DFT results

| Crystal | System | Method | Remark | Result |
|---|---|---|---|---|
| amorphous SiO2 of low density | one Cl2 molecule, at one cell's bottleneck, in a ring of 9 Si and 9 O atoms, centred 2.82 Å from the nearest atom of the undisturbed glass, closest contact Cl to O 2.96 Å | transition-state theory on r2SCAN+rVV10 | not checked against measurements; the glass is a bond-switching model; may hold only below about 10^3 Pa; uncertain by an order of magnitude or more; a real film may be far more permeable | log10 of the permeability in mol/(m s Pa) (that cell's, dilute gas, 25 °C) -14.9 |
| low-k organosilicate glass (SiCOH) with a 2:3 CH3:Si ratio (Si27C18O45H54 supercell) | one CO molecule | transition-state theory on rev-vdW-DF2 on r2SCAN+rVV10 geometries | not checked against measurements; the glass is a bond-switching model; uncertain by an order of magnitude or more; a real film may be far more permeable; in some cells a lower path may be missing, or the top is approximate, as no saddle converged, or one of the path's saddles is unconfirmed, so the barrier may be too low | log10 of the permeability in mol/(m s Pa) (dilute gas, 25 °C, median over 5 cells) -19.5; log10 of the permeability in mol/(m s Pa) (dilute gas, 200 °C, median over 5 cells) -17.7; log10 of the permeability in mol/(m s Pa) (dilute gas, 400 °C, median over 5 cells) -16.8 |
| hydrogenated amorphous silicon carbide (SiC:H) with 42% H (modelled as Si40C44H60) | one triplet O2 molecule | transition-state theory on rev-vdW-DF2 on r2SCAN+rVV10 geometries | not checked against measurements; the glass is a bond-switching model; the search can miss sites where the gas takes an electron or reacts; uncertain by an order of magnitude or more; a real film may be far more permeable; in some cells the gas is partly an ion, which semilocal DFT favours, or another electronic state may be lower | log10 of the permeability in mol/(m s Pa) (dilute gas, 25 °C, median over 5 cells) -41.3; log10 of the permeability in mol/(m s Pa) (dilute gas, 200 °C, median over 5 cells) -31.8; log10 of the permeability in mol/(m s Pa) (dilute gas, 400 °C, median over 5 cells) -26.9 |
| amorphous-phase HfSiO4 | one N2 molecule | transition-state theory on PBE0-D3(BJ) on r2SCAN+rVV10 geometries | not checked against measurements; a learned potential made the glass; uncertain by an order of magnitude or more; a real film may be far more permeable; in some cells what the saddle joins is unconfirmed, or the top is approximate, as no saddle converged | log10 of the permeability in mol/(m s Pa) (dilute gas, 25 °C, median over 5 cells) -46.8; log10 of the permeability in mol/(m s Pa) (dilute gas, 200 °C, median over 5 cells) -35.2; log10 of the permeability in mol/(m s Pa) (dilute gas, 400 °C, median over 5 cells) -29.2; log10 of the permeability in mol/(m s Pa) (dilute gas, 900 °C, median over 5 cells) -23.1 |
| amorphous hydrogenated silicon with 10 at.% hydrogen content (simulated as H12Si108) | one HF molecule | transition-state theory on PBE0-D3(BJ) on r2SCAN+rVV10 geometries | not checked against measurements; a learned potential made the glass; for the intact gas, which may also react with the glass; uncertain by an order of magnitude or more; a real film may be far more permeable; in some cells a lower path may be missing, or another electronic state may be lower, or one of the path's saddles is unconfirmed, so the barrier may be too low | log10 of the permeability in mol/(m s Pa) (dilute gas, 25 °C, median over 5 cells) -57.1; log10 of the permeability in mol/(m s Pa) (dilute gas, 200 °C, median over 5 cells) -41.4; log10 of the permeability in mol/(m s Pa) (dilute gas, 400 °C, median over 5 cells) -33.3 |
| amorphous Si36O75H6 cell representing SiO2 with one OH per six silicon atoms | one Xe atom, one cell's bottleneck, 9 Si/9 O ring, center 0.57 Å from nearest undisplaced glass atom, min. contact Xe–H 2.67 Å | transition-state theory on r2SCAN+rVV10 | not checked against measurements; the glass is a bond-switching model; uncertain by an order of magnitude or more; a real film may be far more permeable | log10 of the permeability in mol/(m s Pa) (that cell's, dilute gas, 25 °C) -65.1; log10 of the permeability in mol/(m s Pa) (that cell's, dilute gas, 200 °C) -46.4; log10 of the permeability in mol/(m s Pa) (that cell's, dilute gas, 400 °C) -37.0 |
| hydrogen-containing amorphous carbon (36 at.% H, cell formula C96H54) | one NH3 molecule, site: one cell's bottleneck, ring: 21 C, center to nearest atom of undisturbed glass: 1.25 Å, shortest contact: H–H 1.65 Å | transition-state theory on r2SCAN+rVV10 | not checked against measurements; the glass is a bond-switching model; for the intact gas, which may also react with the glass; uncertain by an order of magnitude or more; a real film may be far more permeable | log10 of the permeability in mol/(m s Pa) (that cell's, dilute gas, 200 °C) -30.1; log10 of the permeability in mol/(m s Pa) (that cell's, dilute gas, 400 °C) -25.6 |
| amorphous Si2N2O | one H2O molecule | transition-state theory on rev-vdW-DF2 on r2SCAN+rVV10 geometries | not checked against measurements; a learned potential made the glass; for the intact gas, which may also react with the glass; uncertain by an order of magnitude or more; a real film may be far more permeable; in some cells the gas reacts beyond the saddle | log10 of the permeability in mol/(m s Pa) (dilute gas, 200 °C, median over 5 cells) -46.2; log10 of the permeability in mol/(m s Pa) (dilute gas, 400 °C, median over 5 cells) -37.4; log10 of the permeability in mol/(m s Pa) (dilute gas, 900 °C, median over 5 cells) -28.4 |
| Si30B8O72 glass (a borosilicate with cation ratio B:Si = 4:15) | one Ar atom | transition-state theory on r2SCAN+rVV10 | not checked against measurements; the glass is a bond-switching model; may hold only below about 10^5 Pa; uncertain by an order of magnitude or more; a real film may be far more permeable | log10 of the permeability in mol/(m s Pa) (dilute gas, 25 °C, median over 5 cells) -29.3 |
| phosphosilicate glass (PSG) with P:Si = 1:8 (Si32P4O74 model) | one He atom | transition-state theory on r2SCAN+rVV10 | not checked against measurements; the glass is a bond-switching model; uncertain by an order of magnitude or more; a real film may be far more permeable | log10 of the permeability in mol/(m s Pa) (dilute gas, 25 °C, median over 5 cells) -16.9; log10 of the permeability in mol/(m s Pa) (dilute gas, 200 °C, median over 5 cells) -15.5; log10 of the permeability in mol/(m s Pa) (dilute gas, 400 °C, median over 5 cells) -14.8; log10 of the permeability in mol/(m s Pa) (dilute gas, 900 °C, median over 5 cells) -14.0 |
| a-SiOCN containing 11 at.% H (Si40O40N18C10H14 cell) | one H2O molecule, site: bottleneck of one cell, ring atoms: 8 Si, 1 C, 2 N, 5 O, center to nearest atom of undisturbed glass: 2.09 Å, closest contact: H–O 1.72 Å | transition-state theory on r2SCAN+rVV10 | not checked against measurements; the glass is a bond-switching model; for the intact gas, which may also react with the glass; uncertain by an order of magnitude or more; a real film may be far more permeable | log10 of the permeability in mol/(m s Pa) (that cell's, dilute gas, 200 °C) -14.5; log10 of the permeability in mol/(m s Pa) (that cell's, dilute gas, 400 °C) -14.7 |
| SiCO glass without hydrogen (carbon content 9 at.%, represented by Si42C10O64) | one HCl molecule | transition-state theory on r2SCAN on r2SCAN+rVV10 geometries | not checked against measurements; the glass is a bond-switching model; may hold only below about 10^4 Pa; for the intact gas, which may also react with the glass; uncertain by an order of magnitude or more; a real film may be far more permeable; in some cells the top is approximate, as no saddle converged | log10 of the permeability in mol/(m s Pa) (dilute gas, 25 °C, median over 5 cells) -32.3 |
| a-SiBCN containing 8 at.% H (Si28B24N54C8H10 cell) | one H2O molecule, at the bottleneck in one periodic cell, closest contact 1.63 Å between O of the gas and B of the glass, opening centred 1.7 Å from the nearest atom of the undisturbed structure | transition-state theory on r2SCAN+rVV10 | not checked against measurements; the glass is a bond-switching model; for the intact gas, which may also react with the glass; the gas only turns or shifts at the saddle; uncertain by an order of magnitude or more; a real film may be far more permeable | log10 of the permeability in mol/(m s Pa) (that cell's, dilute gas, 200 °C) -18.8; log10 of the permeability in mol/(m s Pa) (that cell's, dilute gas, 400 °C) -17.9 |
| amorphous carbon-doped silicon oxide (SiCOH) with a methyl/Si molar ratio of one third (represented by Si30C10O55H30) | one CH4 molecule | transition-state theory on r2SCAN on r2SCAN+rVV10 geometries | not checked against measurements; the glass is a bond-switching model; uncertain by an order of magnitude or more; a real film may be far more permeable; in some cells a lower path may be missing | log10 of the permeability in mol/(m s Pa) (dilute gas, 25 °C, median over 5 cells) -29.2; log10 of the permeability in mol/(m s Pa) (dilute gas, 200 °C, median over 5 cells) -23.8; log10 of the permeability in mol/(m s Pa) (dilute gas, 400 °C, median over 5 cells) -20.9 |
| non-crystalline SiCN hydrogenated to 21 at.% H (cell formula Si46N32C26H28) | one HCl molecule | transition-state theory on PBE0-D3(BJ) on r2SCAN+rVV10 geometries | not checked against measurements; the glass is a bond-switching model; may hold only below about 10^2 Pa; for the intact gas, which may also react with the glass; may be too low, as a cell with no path isn't counted; uncertain by an order of magnitude or more; a real film may be far more permeable | log10 of the permeability in mol/(m s Pa) (dilute gas, 25 °C, median from one cell) -28.4 |
| non-crystalline SiCN hydrogenated to 39 at.% H (cell formula Si36N22C28H54) | one CO2 molecule | transition-state theory on rev-vdW-DF2 on r2SCAN+rVV10 geometries | not checked against measurements; the glass is a bond-switching model; may hold only below about 10^4 Pa; for the intact gas, which may also react with the glass; uncertain by an order of magnitude or more; a real film may be far more permeable; in some cells the top is approximate, as no saddle converged | log10 of the permeability in mol/(m s Pa) (dilute gas, 25 °C, median over 5 cells) -21.5 |
| fluorosilicate glass (SiOF) with 7% F (modelled as Si36F8O68) | one Xe atom | transition-state theory on r2SCAN on r2SCAN+rVV10 geometries | not checked against measurements; the glass is a bond-switching model; uncertain by an order of magnitude or more; a real film may be far more permeable | log10 of the permeability in mol/(m s Pa) (dilute gas, 25 °C, median over 5 cells) -45.5; log10 of the permeability in mol/(m s Pa) (dilute gas, 200 °C, median over 5 cells) -34.0; log10 of the permeability in mol/(m s Pa) (dilute gas, 400 °C, median over 5 cells) -28.2; log10 of the permeability in mol/(m s Pa) (dilute gas, 900 °C, median over 5 cells) -22.2 |
| BPSG (Si28B6P4O75 model, Si:B:P = 14:3:2) | one Kr atom, bottleneck geometry for a single cell: centre to nearest atom of the empty glass 2.01 Å, ring composition 5 Si, 2 B and 7 O, shortest guest–glass separation Kr···O 2.63 Å | transition-state theory on r2SCAN+rVV10 | not checked against measurements; the glass is a bond-switching model; bonds of the glass change; counted from a lower form of the glass; uncertain by an order of magnitude or more; a real film may be far more permeable | log10 of the permeability in mol/(m s Pa) (that cell's, dilute gas, 25 °C) -51.7; log10 of the permeability in mol/(m s Pa) (that cell's, dilute gas, 200 °C) -37.9; log10 of the permeability in mol/(m s Pa) (that cell's, dilute gas, 400 °C) -30.9; log10 of the permeability in mol/(m s Pa) (that cell's, dilute gas, 900 °C) -23.7 |
| Si44N62H26 model of a-SiN:H with 20% hydrogen content | one NH3 molecule, bottleneck of one cell, ring = 6 Si + 6 N, d(bottleneck center–nearest atom) = 0.63 Å in the unperturbed host, guest–host d_min = 1.76 Å for H···N | transition-state theory on r2SCAN+rVV10 | not checked against measurements; the glass is a bond-switching model; may hold only below about 10^0 Pa; for the intact gas, which may also react with the glass; uncertain by an order of magnitude or more; a real film may be far more permeable | log10 of the permeability in mol/(m s Pa) (that cell's, dilute gas, 25 °C) -45.0 |
| organosilicate glass (SiCOH) with 25% of its bridges as Si-CH2-Si (Si32C16O48H32 model) | one H2O molecule | transition-state theory on r2SCAN+rVV10 | not checked against measurements; the glass is a bond-switching model; uncertain by an order of magnitude or more; a real film may be far more permeable | log10 of the permeability in mol/(m s Pa) (dilute gas, 200 °C, median over 5 cells) -15.6; log10 of the permeability in mol/(m s Pa) (dilute gas, 400 °C, median over 5 cells) -15.3 |
| amorphous-phase Si4O5N2 | one CO2 molecule, bottleneck geometry for a single cell: centre to nearest atom of the empty glass 1.88 Å, ring composition 8 Si, 3 N and 5 O, shortest guest–glass separation C···O 2.39 Å | transition-state theory on r2SCAN+rVV10 | not checked against measurements; a learned potential made the glass; for the intact gas, which may also react with the glass; uncertain by an order of magnitude or more; a real film may be far more permeable | log10 of the permeability in mol/(m s Pa) (that cell's, dilute gas, 25 °C) -34.1; log10 of the permeability in mol/(m s Pa) (that cell's, dilute gas, 200 °C) -27.4; log10 of the permeability in mol/(m s Pa) (that cell's, dilute gas, 400 °C) -24.0; log10 of the permeability in mol/(m s Pa) (that cell's, dilute gas, 900 °C) -20.4 |
| amorphous-phase TiO2 | one H2 molecule, bottleneck of one cell, ring = 5 Ti + 5 O, d(bottleneck center–nearest atom) = 1.11 Å in the unperturbed host, guest–host d_min = 1.98 Å for H···O | transition-state theory on r2SCAN+rVV10 | not checked against measurements; a learned potential made the glass; for the intact gas, which may also react with the glass; uncertain by an order of magnitude or more; a real film may be far more permeable | log10 of the permeability in mol/(m s Pa) (that cell's, dilute gas, 25 °C) -40.0; log10 of the permeability in mol/(m s Pa) (that cell's, dilute gas, 200 °C) -30.2; log10 of the permeability in mol/(m s Pa) (that cell's, dilute gas, 400 °C) -25.3 |